Computed values

formula	space group	functional	remark	result
Ga6P3As2Sb	P-4m2, no. 115	GFN1-xTB (tight binding)	-	C44 38.35 GPa; Voigt-Reuss-Hill Poisson ratio ν_VRH 0.288; Vickers hardness (empirical model) 4.703 GPa; longitudinal acoustic velocity (polycrystalline average) 4.803 km/s; polycrystalline shear wave velocity 2.623 km/s; Debye temperature Θ_D from the average sound velocity 302.2 K
Ti2TaAlC2	P63mc, no. 186	PET-OMat-S (machine-learned potential)	-	C44 129.7 GPa; Voigt-Reuss-Hill Poisson ratio ν_VRH 0.205; longitudinal acoustic velocity (polycrystalline average) 6.971 km/s; polycrystalline shear wave velocity 4.247 km/s; Debye temperature Θ_D from the average sound velocity 594.0 K
In4BAs4Sb	R3m	SevenNet-0 (machine-learned potential)	-	C44 10.28 GPa; Voigt-Reuss-Hill Poisson ratio ν_VRH 0.433; Vickers hardness (empirical model) 0.971 GPa; longitudinal acoustic velocity (polycrystalline average) 3.173 km/s; polycrystalline shear wave velocity 1.092 km/s; Debye temperature Θ_D from the average sound velocity 122.6 K
CaZnGe	P4/nmm, no. 129	PET-MAD-S 1.6 (machine-learned potential)	-	C44 39.60 GPa; Voigt-Reuss-Hill Poisson ratio ν_VRH 0.239; longitudinal acoustic velocity (polycrystalline average) 4.675 km/s; polycrystalline shear wave velocity 2.738 km/s; Debye temperature Θ_D from the average sound velocity 328.1 K
RbNaZrF6	P312	PET-MAD-S 1.6 (machine-learned potential)	-	C44 13.43 GPa; Voigt-Reuss-Hill Poisson ratio ν_VRH 0.310; longitudinal acoustic velocity (polycrystalline average) 3.491 km/s; polycrystalline shear wave velocity 1.830 km/s; Debye temperature Θ_D from the average sound velocity 228.1 K
Sc2BiAs	R-3m, no. 166	PET-OMAD-S (machine-learned potential)	-	C44 58.00 GPa; Voigt-Reuss-Hill Poisson ratio ν_VRH 0.278; longitudinal acoustic velocity (polycrystalline average) 4.283 km/s; polycrystalline shear wave velocity 2.377 km/s; Debye temperature Θ_D from the average sound velocity 277.9 K
CsKH2Cl4	I422, no. 97	PBEsol	-	C44 4.65 GPa; G_Hill 3.76 GPa; isotropic Young's modulus in the Voigt–Reuss–Hill (VRH) scheme 10.39 GPa; Voigt-Reuss-Hill Poisson ratio ν_VRH 0.382
GeNi3Si2	P4mm, no. 99	MACE-MPA-0 (machine-learned potential)	-	C44 7.77 GPa; Voigt-Reuss-Hill Poisson ratio ν_VRH 0.419
NiGaP	F-43m	SOGGA11	-	C44 24.84 GPa; Voigt-Reuss-Hill Poisson ratio ν_VRH 0.422; longitudinal acoustic velocity (polycrystalline average) 4.762 km/s; polycrystalline shear wave velocity 1.753 km/s; Debye temperature Θ_D from the average sound velocity 240.3 K
SrTeF6	Fm-3m	PBEsol	-	C44 4.97 GPa; Voigt-Reuss-Hill Poisson ratio ν_VRH 0.341
Pb7Ge9	P3m1, no. 156	PET-OMAD-S (machine-learned potential)	-	C44 12.83 GPa; Voigt-Reuss-Hill Poisson ratio ν_VRH 0.343; longitudinal acoustic velocity (polycrystalline average) 2.906 km/s; polycrystalline shear wave velocity 1.419 km/s; Debye temperature Θ_D from the average sound velocity 152.0 K
LaZnSi	P63/mmc, no. 194	PET-OMat-S (machine-learned potential)	-	C44 59.54 GPa; Voigt-Reuss-Hill Poisson ratio ν_VRH 0.205; longitudinal acoustic velocity (polycrystalline average) 5.071 km/s; polycrystalline shear wave velocity 3.090 km/s; Debye temperature Θ_D from the average sound velocity 359.3 K
CaLaCuGa	F-43m, no. 216	HSE06	-	C44 33.70 GPa; Voigt-Reuss-Hill Poisson ratio ν_VRH 0.267; longitudinal acoustic velocity (polycrystalline average) 4.003 km/s; polycrystalline shear wave velocity 2.256 km/s; Debye temperature Θ_D from the average sound velocity 255.1 K
AuCu6Ge	P-6m2, no. 187	MACE-MPA-0 (machine-learned potential)	-	C44 31.71 GPa; Voigt-Reuss-Hill Poisson ratio ν_VRH 0.371; longitudinal acoustic velocity (polycrystalline average) 4.228 km/s; polycrystalline shear wave velocity 1.913 km/s; Debye temperature Θ_D from the average sound velocity 271.2 K
ordered Cs0.5Rb1.5Te	P-4m2, no. 115	SevenNet-l3i5 (machine-learned potential)	-	C44 4.33 GPa; Voigt-Reuss-Hill Poisson ratio ν_VRH 0.315; longitudinal acoustic velocity (polycrystalline average) 2.313 km/s; polycrystalline shear wave velocity 1.204 km/s; Debye temperature Θ_D from the average sound velocity 105.5 K
Ag2ZnSiTe4	I-4, no. 82	PET-OMat-S (machine-learned potential)	-	C44 22.03 GPa; Voigt-Reuss-Hill Poisson ratio ν_VRH 0.329; longitudinal acoustic velocity (polycrystalline average) 3.358 km/s; polycrystalline shear wave velocity 1.695 km/s; Debye temperature Θ_D from the average sound velocity 180.6 K
CuHg2GaSe4	I-4	PBEsol	-	C44 29.33 GPa; Voigt-Reuss-Hill Poisson ratio ν_VRH 0.345; longitudinal acoustic velocity (polycrystalline average) 3.513 km/s; polycrystalline shear wave velocity 1.708 km/s; Debye temperature Θ_D from the average sound velocity 195.7 K
Y3Ir2Zn	P4/mmm, no. 123	MACE-MPA-0 (machine-learned potential)	doubtful: the cell is unstable against strain in DFT	C44 46.26 GPa; Voigt-Reuss-Hill Poisson ratio ν_VRH 0.331; longitudinal acoustic velocity (polycrystalline average) 4.046 km/s; polycrystalline shear wave velocity 2.032 km/s; Debye temperature Θ_D from the average sound velocity 245.8 K
Li4RaSb2	R-3m, no. 166	PET-MAD-S 1.6 (machine-learned potential)	-	C44 13.52 GPa; Voigt-Reuss-Hill Poisson ratio ν_VRH 0.213; longitudinal acoustic velocity (polycrystalline average) 3.438 km/s; polycrystalline shear wave velocity 2.076 km/s; Debye temperature Θ_D from the average sound velocity 230.9 K
Al6N3PAs2	P31m, no. 157	PET-OMAD-S (machine-learned potential)	-	C44 36.72 GPa; Voigt-Reuss-Hill Poisson ratio ν_VRH 0.347; Vickers hardness (empirical model) 5.501 GPa; longitudinal acoustic velocity (polycrystalline average) 6.747 km/s; polycrystalline shear wave velocity 3.268 km/s; Debye temperature Θ_D from the average sound velocity 437.5 K
Ta2W5	R-3m, no. 166	EAM (force field)	-	C44 120.4 GPa; Voigt-Reuss-Hill Poisson ratio ν_VRH 0.297; longitudinal acoustic velocity (polycrystalline average) 4.858 km/s; polycrystalline shear wave velocity 2.610 km/s; Debye temperature Θ_D from the average sound velocity 341.7 K
RbScGeBr6	P312, no. 149	PBEsol	-	C44 5.52 GPa; maximum zone-centre phonon frequency ω_max of the modelled cell 253.1 cm^-1; Voigt-Reuss-Hill Poisson ratio ν_VRH 0.335; longitudinal acoustic velocity (polycrystalline average) 2.372 km/s; polycrystalline shear wave velocity 1.182 km/s; Debye temperature Θ_D from the average sound velocity 120.0 K
V2Al	I4/mmm, no. 139	PET-OMAD-S (machine-learned potential)	-	C44 83.76 GPa; Voigt-Reuss-Hill Poisson ratio ν_VRH 0.314; longitudinal acoustic velocity (polycrystalline average) 6.610 km/s; polycrystalline shear wave velocity 3.443 km/s; Debye temperature Θ_D from the average sound velocity 477.5 K
Ca2Au	I4/mmm	SevenNet-0 (machine-learned potential)	-	C44 9.59 GPa; Voigt-Reuss-Hill Poisson ratio ν_VRH 0.324; longitudinal acoustic velocity (polycrystalline average) 2.905 km/s; polycrystalline shear wave velocity 1.481 km/s; Debye temperature Θ_D from the average sound velocity 159.3 K
Sc3Pd2Mg3Si	P-62m, no. 189	PET-OMAD-S (machine-learned potential)	doubtful: it relaxed to a cell whose proportions differ from the given one's by over 8%	C44 48.62 GPa; Voigt-Reuss-Hill Poisson ratio ν_VRH 0.347; longitudinal acoustic velocity (polycrystalline average) 5.140 km/s; polycrystalline shear wave velocity 2.490 km/s; Debye temperature Θ_D from the average sound velocity 313.0 K
TaTi3C2N2	I4/mmm, no. 139	PET-OMAD-S (machine-learned potential)	-	C44 135.1 GPa; Voigt-Reuss-Hill Poisson ratio ν_VRH 0.229; longitudinal acoustic velocity (polycrystalline average) 7.803 km/s; polycrystalline shear wave velocity 4.628 km/s; Debye temperature Θ_D from the average sound velocity 710.8 K
AlPbP	R3m	SevenNet-0 (machine-learned potential)	-	C44 8.29 GPa; Voigt-Reuss-Hill Poisson ratio ν_VRH 0.379; longitudinal acoustic velocity (polycrystalline average) 3.551 km/s; polycrystalline shear wave velocity 1.569 km/s; Debye temperature Θ_D from the average sound velocity 178.0 K
In3Ga2As2Sb3	R3m, no. 160	PET-MAD-S 1.6+D3(BJ) (machine-learned potential)	-	C44 23.72 GPa; Voigt-Reuss-Hill Poisson ratio ν_VRH 0.281; Vickers hardness (empirical model) 3.958 GPa; longitudinal acoustic velocity (polycrystalline average) 3.907 km/s; polycrystalline shear wave velocity 2.156 km/s; Debye temperature Θ_D from the average sound velocity 231.7 K
InLaCuGa2	I-4m2	MACE-MPA-0 (machine-learned potential)	-	C44 43.16 GPa; Voigt-Reuss-Hill Poisson ratio ν_VRH 0.274; longitudinal acoustic velocity (polycrystalline average) 4.165 km/s; polycrystalline shear wave velocity 2.323 km/s; Debye temperature Θ_D from the average sound velocity 279.0 K
Ta2Mn	I4/mcm	MACE-MPA-0 (machine-learned potential)	-	C44 46.05 GPa; maximum zone-centre phonon frequency ω_max of the modelled cell 242.0 cm^-1; Voigt-Reuss-Hill Poisson ratio ν_VRH 0.399; longitudinal acoustic velocity (polycrystalline average) 4.846 km/s; polycrystalline shear wave velocity 1.988 km/s; Debye temperature Θ_D from the average sound velocity 265.7 K
BeHg2Te3	P3m1, no. 156	PBEsol	-	C44 16.42 GPa; Voigt-Reuss-Hill Poisson ratio ν_VRH 0.334; longitudinal acoustic velocity (polycrystalline average) 3.057 km/s; polycrystalline shear wave velocity 1.527 km/s; Debye temperature Θ_D from the average sound velocity 163.8 K
LaAuAl6	P4/mmm	PET-OMAD-S (machine-learned potential)	-	C44 31.36 GPa; Voigt-Reuss-Hill Poisson ratio ν_VRH 0.335; longitudinal acoustic velocity (polycrystalline average) 4.690 km/s; polycrystalline shear wave velocity 2.339 km/s; Debye temperature Θ_D from the average sound velocity 289.4 K